Simulation summary

- IrRuSbTeS2 [P2_1, #4]: r2SCAN+rVV10 magnetic moment 0.0 μB per atom
- NiKPO4 [Pna2_1, #33]: r2SCAN+U magnetic moment 0.0 μB per atom
- Zn2P2S6 [C2/m, #12]: r2SCAN+rVV10 magnetic moment 0.0 μB per atom
- Al2Sr2BaN4 [Pnna, #52]: r2SCAN magnetic moment 0.0 μB per atom
- Ag3F [P6_3/mcm, #193]: r2SCAN+D3 magnetic moment 0.0 μB per atom
- PtCs2Se2 [Immm, #71]: r2SCAN+rVV10 magnetic moment 0.0 μB per atom
- BaYB12 [P4/mmm]: r2SCAN+rVV10 magnetic moment 0.0 μB per atom
- Sn9Te8 [P4/m, #83]: r2SCAN+rVV10 magnetic moment 0.0 μB per atom
- InMoNb2 [I4/mmm, #139]: r2SCAN magnetic moment 0.0 μB per atom
- WAs2 [C2/m]: r2SCAN magnetic moment 0.0 μB per atom
- Ti8Mo3Ge4C9 [R-3m]: PBEsol magnetic moment 0.0 μB per atom
- Al3YSrO7 [Cmm2, #35]: HSE06 magnetic moment 0.0 μB per atom